Calculated properties

Calculations on Ga₃Zn₃Cd₂ (R32) (under biaxial strain of +3% in the (0001) plane) with HSE06 hybrid DFT yield a calculated band gap of 0.00 eV. Calculations on In2SnSe (Amm2) with r2SCAN meta-GGA (remark: doubtful) yield a density of states within about 0.4 eV of the Fermi level of 0.284 states/eV per atom. With HSE06 hybrid DFT, we obtain for normal spinel magnesium aluminate a calculated smallest direct gap of 7.218 eV and a median energy of the optical transitions of 15.10 eV. Calculations on Be2SnGePAs3 (P1) with PET-OMat-S (machine-learned potential) yield a lowest optical phonon at the zone centre (negative if imaginary) of 91.50 cm⁻¹.